formula & space group & functional & result \\
\hline
monoclinic ordered Sn0.5Ge0.5 & #8 & AM05 & D(E) averaged from about 0.4 eV below to about 0.4 eV above EF 0.097 states/eV per atom \\
monoclinic Fe5Ga & #12 & r2SCAN & D(E) averaged from about 0.4 eV below to about 0.4 eV above EF 0.510 states/eV per atom; spin polarisation near the Fermi level -27.87 %; largest local spin magnetic moment μ_spin 2.728 Bohr magnetons \\